Ru4Co3Ni [P4/mmm]
functional: MACE-MPA-0 (machine-learned potential)
mean atomic volume: 13 Å^3/atom

In2AlN3 [Cmc21]
functional: HSE06@PBE
computed VBM–CBM gap: 2.0 eV

Ba₂InNbO₆ (barium indium niobate) [P4/mmm], +2% biaxial strain in the (001) plane
functional: SevenNet-l3i5 (machine-learned potential)
mean atomic volume: 15 Å^3/atom

Sn₂SeTe [R3̄m]
functional: optB88-vdW
G_VRH: 28.47 GPa
Young's modulus (Voigt–Reuss–Hill average): 70.88 GPa
elastic modulus C11: 82.55 GPa
elastic modulus C12: 22.16 GPa
elastic modulus C13: 34.80 GPa
elastic modulus C33: 67.81 GPa